Computed values

## Nb2V3W3 (space group Cmmm)
r²SCAN results
mean interatomic distance between niobium and its 8 nearest neighbouring atoms: 2.717 Å